Simulation summary

Calculations on Ba on Hf's site next to Sn on Hf's site in monoclinic HfO2 (P21/c) (charge -1, spin 1/2, about C1 symmetry, nucleus: Hf with 7 O at 1.98 to 2.34 Å, 2.23 Å from the atom with the most spin) with r2SCAN on HSE06 geometries (remark: the isotropic part lacks core polarization) yield an A_iso(¹⁷⁷Hf) of -18.9 MHz and an axial part (A∥ − A_iso)/2 of the ¹⁷⁷Hf hyperfine tensor of -0.60 MHz.

With r2SCAN meta-GGA, we obtain for a Ga atom (neighbours O at 1.83, 1.89 and 1.90 Å; H at 1.62 Å; nearest metal Zn at 2.85 Å; 1.62 Å from the defect) at an O vacancy holding one H (charge +1; as H on metal; the missing O was bonded to 2 Ga and 2 Zn; nearest metals Ga at 1.8 Å, Ga at 2.1 Å, Zn at 2.4 Å, Zn at 2.4 Å and Zn at 3.5 Å) in amorphous Ga-Zn-O with Ga:Zn = 1:1 (remark: such values missed their lab check; a learned potential made the glass) a ⁷¹Ga QCC (C_Q) of 17.5 MHz and an asymmetry ηQ of the quadrupole coupling tensor of 0.67.

Calculations on an O atom (bonded to 1 In and 2 Ga; to 1 In, 1 Ga and 1 Zn without the defect; 3.60 Å from the defect) at an O vacancy with one H 3.5 Å away (charge -1; as H on metal; the missing O was bonded to 1 Ga and 3 Zn; the metals nearest to the vacant site are Zn at 1.5 Å, Ga at 1.7 Å, Zn at 2.0 Å, In at 3.3 Å and Ga at 3.5 Å) in amorphous In-Ga-Zn oxide (In:Ga:Zn = 3:2:1) with HSE06 on r2SCAN geometries (remark: such values missed their lab check; a learned potential made the glass; metals trap two of the electrons, and in HSE06 such forms are almost never as stable as charge +1) yield a ¹⁷O NMR quadrupolar coupling parameter C_Q of 4.90 MHz.

With r2SCAN+rVV10, we obtain for a top Hf atom (originally bonded to 6 F) carrying 1 Me2amd (the surface has 1 F fewer; Me2amd = N,N'-dimethylacetamidinate) on HfF4 (-111) (surface unit cell of 1.78 nm²) a Bader atomic charge of Hf of 2.79 e, a total Bader charge on the ligands of -0.45 e, an outward displacement of the Hf atom of 0.07 Å, a shortest Hf–surface bond length of 2.13 Å and a number of remaining Hf–surface bonds of 4.

With rev-vdW-DF2//r2SCAN+rVV10, we obtain for the reaction Zn(C2H5)2(g) → ZnC2H5* + C2H5* (dissociative adsorption) at two atoms of one trimer (bare As and bare As) on clean (2×2)-reconstructed GaAs(111)B surface (surface cell area 1.66 nm²) (remark: not checked against measurements) a ΔE_ads before reaction (negative if bound) of -0.40 eV and a reaction energy from separated reactants to product of -1.01 eV.

Calculations on a single F-for-O substitution in an amorphous oxide with cation composition In:Ga:Zn = 5:1:6 (average over sites) with DD-PBE0 (remark: a learned potential made the glass; not checked against measurements; some of the neutral vacancies are shallow in r2SCAN, and may ionise in a larger cell) yield a Fermi level, counted upwards from the conduction band minimum, at which the ion takes two electrons and parts into a neutral O vacancy and a distant ion (charge +1) of 0.29 eV.

With HSE06 on r2SCAN geometries, we obtain for an O atom (bonded to 1 In, 1 Ga and 2 Zn; 3.50 Å from the defect) at an O vacancy with one H 3.9 Å away (charge -1; as H on metal; the missing O was bonded to 1 Ga and 3 Zn; the metals nearest to the vacant site are Ga at 1.6 Å, Zn at 1.6 Å, Ga at 2.0 Å, Ga at 3.2 Å and Ga at 3.3 Å) in amorphous In-Ga-Zn-O (In:Ga:Zn = 1:3:2) (remark: such values missed their lab check; a learned potential made the glass; it may ionize in a larger cell; metals trap two of the electrons, and in HSE06 such forms are almost never as stable as charge +1) a ¹⁷O NMR quadrupolar coupling parameter C_Q of -1.36 MHz.

Calculations on the TS of the protolysis SnCl2F2(g) + HF(g) → SnClF3(g) + HCl(g) (on the S = 0 spin surface) with ωB97X-D3(BJ) yield a bond-breaking Sn···Cl distance of 2.57 Å, a Mayer bond order of the breaking Sn–Cl bond of 0.58, a bond-breaking H···F distance of 1.23 Å, a Mayer bond order of the breaking H–F bond of 0.35, an incipient Sn–F bond distance of 2.04 Å and a MBO(Sn···F) for the bond being formed of 0.53.

With LDA on r2SCAN+rVV10 geometries, we obtain for a shorted capacitor of polar (Pca21) Hf0.5Zr0.5O2 (001) between O-ended RuO2(100) electrodes (8 cation planes thick, ordered alloy, rutile RuO2 strained to fit the film, abrupt single-domain model, polarization counted from cubic fluorite, with 1/2 O removed and 1/2 F added for each outermost cation at its top interface, polarized toward the top interface) (remark: not checked against measurements; an electrode reconstructed; sensitive to spin in the reference capacitor; the reference film became distorted at an interface) a change in electron barrier height at the top interface relative to the stoichiometric interface of 0.09 eV.

With RPBE at r2SCAN's lattice, we obtain for a C–O defect pair (C(B)–O(N)) in cubic boron nitride (charge +1, C3v symmetry, atom: the defect's C, with 3 N as neighbours) a highest single-atom vibrational wavenumber with all other atoms frozen of 1019 cm^-1.

With RPBE//rev-vdW-DF2, we obtain for the reaction Rh(CH2CHCHCH2)(Cp)* → Rh(Cp)* + CH2CHCHCH2* on Rh(211) precovered with 7.3 CO per nm² (1.78 nm² surface supercell) (remark: the saddle has no imaginary mode on a rigid slab; a lower path may have been missed) an activation barrier relative to the adsorbed reactant of 0.24 eV and a transition-state energy referenced to the vapour-phase reactant of 0.26 eV.

With G0W0 from r2SCAN + r2SCAN relaxation energies, we obtain for an Au dopant on a Si site in silicon carbodiimide nitride (Si2CN4) (#41) (remark: spin-orbit coupling matters here, and is left out; less sure for a partly filled d or f shell; an unsure finite-size correction; the host's gap may be too narrow; not converged with the cell's size; not checked against measurements) a trap level Et − Ev (−2/−3) of 4.39 eV.

With RPBE//rev-vdW-DF2, we obtain for RuCp2 adsorbed on Ru(0001) precovered with 3.8 CO per nm² (1.59 nm² surface supercell) (remark: the same calculation in rev-vdW-DF2 missed its lab check on clean surfaces) an adsorption energy E_ads (negative = bound) of 0.42 eV and an adsorption energy difference from the bare surface (positive if weaker) of -0.11 eV.

Calculations on the reaction SiH3* → SiH2* + H* (decomposition of an adsorbed fragment; the group's H moves to a surface N atom that is two bonds from its site, and its Si atom bonds to a surface In atom that is three or more bonds from its site) at two bonded surface atoms (In-H and N-SiH3) on otherwise clean InN(10-10) (1.61 nm² cell) with RPBE//r2SCAN+rVV10 (remark: r2SCAN+rVV10 missed its lab check on barriers; other bonds change too; the product isn't quite the equation's) yield a barrier for the reverse reaction of 0.87 eV.

With r2SCAN meta-GGA, we obtain for the recoil ejection of SiF from the surface of H/Si(110) (initially one H atop each surface Si) with 7.2 × 10¹⁴ cm⁻² of the H replaced by F (recoil group: whole SiF, direction: outward normal, Si-Si bonds to surface: 3, depth of group's Si below highest atom: 1.33 Å, cell: 1.25 nm², temperature: 0 K) (remark: on a coarse k-mesh that may miss the band edges) a calculated bandgap (Eg) of the slab model before recoil momentum is imparted of 2.02 eV.

With r2SCAN+rVV10, we obtain for the reaction O-H* + Si2Cl6 → O-Si(SiCl3)Cl2* + HCl (first ligand exchange; SiCl3 = trichlorosilyl) on hydroxylated ZrO2(-111) of the monoclinic phase, with 4.5 bridging OH groups per nm² (1.33 nm² surface cell) (remark: not checked against measurements) an E_rxn (non-interacting reactants to non-interacting products) of -1.31 eV and a net energy change from isolated reactants to isolated products at the most favorable site examined of -1.46 eV.